[r2SCAN] LaAlSn2 (space group P4/mmm): absorption of a small sphere in water (400 to 700 nm) = 14 μm²/μm³, absorption of a small sphere in water (700 to 1350 nm) = 2.6 μm²/μm³
[r2SCAN] ScIr2Si2 (space group P4/nmm): absorption of a small sphere in water (400 to 700 nm) = 15 μm²/μm³, absorption of a small sphere in water (700 to 1350 nm) = 6.5 μm²/μm³